Simulation summary

CsRbHfO3 (#15) by r2SCAN -> convex hull distance ΔE_hull 19 meV atom⁻¹, energy of cohesion 5.40 eV per atom, theoretical density 5.80 g/cm3, ΔE_f with SOC -2.683 eV per atom